Computed values

AgPdCaSi₂ (I-4m2), (100) face, film 4.2 angstroms in thickness | DFT (PBEsol) (remark: doubtful) | density of states within about 0.2 eV of the Fermi energy 0.446 states/eV per atom
NiRhCaSi₂ (I-4m2) | MACE-MPA-0 (machine-learned potential) | GH 48.75 GPa | isotropic Young's modulus in the Voigt–Reuss–Hill (VRH) scheme 124.7 GPa | C11 156.0 GPa | C12 55.12 GPa | C13 68.75 GPa | C33 147.8 GPa